First-principles data

## GeO8Si3 (C2)
DFT-LDA results
remark: doubtful: it includes the strain energy of another functional's geometry
SiO2–GeO2 mixing energy (P41212 endmembers as reference): 6.532 meV per atom

## Ge3O8Si (C2)
MACE-MPA-0+D3(BJ) (machine-learned potential) results
SiO2–GeO2 mixing energy (P41212 endmembers as reference): 4.955 meV per atom